We ran r2SCAN on NiUGe (Pnma, orthorhombic) and found that its −ΔE<sub>rxn</sub> with H2O(s) is 3.35 eV per molecule. When La<sub>2</sub>AgKS<sub>4</sub> (Cmcm, orthorhombic) is calculated with r2SCAN+D3, the formation enthalpy is -1.9 eV atom⁻¹. When Mn<sub>3</sub>Cu<sub>3</sub>Ca<sub>2</sub>O<sub>12</sub> (P-1, triclinic) is calculated with r2SCAN+U, the mean atomic volume is 12 A^3/atom. We ran r2SCAN+U on Cr<sub>3</sub>CoLi<sub>3</sub>O<sub>8</sub> (R-3m, rhombohedral) (remark: the magnetic order is undecided) and found that its largest site-resolved magnetic moment is 2.40 μ_B and its μ<sub>0M</sub> is 0.00 T. When CsK2Bi (Fm-3m) is calculated with HSEsol, the magnetization M is 0.0 μB/atom. We ran r2SCAN on LaAu2Si2 (I4/mmm) and found that its theoretical density is 9.98 g/cm3, its formation energy ΔE<sub>cp</sub> relative to the most competing phases is -33 meV atom⁻¹, its cohesive energy E<sub>c</sub> is 4.72 eV atom⁻¹ and its total density of states (TDOS) at E<sub>F</sub> is 0.26 per eV per atom. When TcSc<sub>2</sub>O<sub>5</sub> (C2/m, monoclinic) is calculated with r2SCAN, the formation enthalpy is -3.0 eV atom⁻¹. When BaCo<sub>2</sub>(PO<sub>4</sub>)<sub>2</sub>·H<sub>2</sub>O (C2, monoclinic) is calculated with r2SCAN+U, the formation enthalpy is -2.2 eV atom⁻¹. We ran PBE on K2OsI6 (P21/c) and found that its calculated electronic band gap is 0.0 eV. When Sr3Fe2O7 (I4/mmm) is calculated with r2SCAN+U, the formation enthalpy is -2.4 eV atom⁻¹. We ran r2SCAN+U on CrMnGeO<sub>6</sub> (P4<sub>2</sub>nm, tetragonal) and found that its formation enthalpy is -1.9 eV atom⁻¹. We ran r2SCAN on PtNi<sub>3</sub>Si<sub>2</sub> (P-62m, hexagonal) (non-spin-polarized) and found that its mean atomic volume is 12 A^3/atom. When WCoCd<sub>2</sub>O<sub>6</sub> (P2<sub>1</sub>/c, monoclinic) is calculated with r2SCAN+U, the theoretical density is 8.15 g/cm3 and the formation energy ΔE<sub>cp</sub> relative to the most competing phases is 26 meV atom⁻¹. When NaCu2VSe4 (P1) is calculated with r2SCAN+rVV10, the theoretical density is 4.64 g/cm3, the formation energy ΔE<sub>cp</sub> relative to the most competing phases is 24 meV atom⁻¹ and the cohesive energy E<sub>c</sub> is 3.84 eV atom⁻¹. We ran r2SCAN on CrTaGe (P-62m, hexagonal) and found that its calculated electronic band gap is 0.0 eV. Measurements on PbS (Fm-3m) find a band gap of 0.42 eV (300 K). We ran r2SCANh on galena (lead(II) sulfide) (Fm-3m, cubic) and found that its calculated electronic band gap is 1.0 eV.